Simulation summary

- aluminium nitride, defect pair of a Ca dopant on an Al site and a Mg dopant on an Al site (CaAl–MgAl), spin-1/2 center with charge -1, near-Cs symmetry: PBEsol on HSE06 geometries total aluminum spin population 0.01 electrons, total calcium spin population 0.05 electrons, total magnesium spin population 0.00 electrons, total nitrogen spin population 0.94 electrons